r2SCAN predicts that chalcopyrite AlAgSe₂ (-1% uniaxial strain along [100]) (remark: without LO-TO splitting) has a maximum zone-center phonon frequency (no LO-TO splitting) of 360 1/cm.
PBEsol predicts that Nb6C2ON3 (Cm) (+1.2% biaxial strain in the (001) plane) (remark: without LO-TO splitting) has a maximum zone-center phonon frequency (no LO-TO splitting) of 710 1/cm.
HSE06 predicts that CaF2-type NiSi₂ (+1% uniaxial strain along [110]) (remark: without LO-TO splitting) has a maximum zone-center phonon frequency (no LO-TO splitting) of 346 1/cm.
r2SCAN gives Al₃Ni₄Nb₂Ge₃ (I4/mmm) (at 10 GPa) (remark: without LO-TO splitting) a maximum zone-center phonon frequency (no LO-TO splitting) of 365 1/cm.
PET-OMat-S (machine-learned potential) gives Al₂Co₃W (P4/mmm) (remark: without LO-TO splitting) a maximum zone-center phonon frequency (no LO-TO splitting) of 377 1/cm.
HSE06 predicts that Na2Ga2OSe3 (C2) (remark: without LO-TO splitting) has a maximum zone-center phonon frequency (no LO-TO splitting) of 630 1/cm.
PET-MAD-S 1.6 (machine-learned potential) gives Sn₂Cu₂Ag (P-6m2) (remark: without LO-TO splitting) a maximum zone-center phonon frequency (no LO-TO splitting) of 211 1/cm.
rVV10 gives MoSTe (Cm) (+3% uniaxial strain along [010]) (remark: without LO-TO splitting) a maximum zone-center phonon frequency (no LO-TO splitting) of 381 1/cm.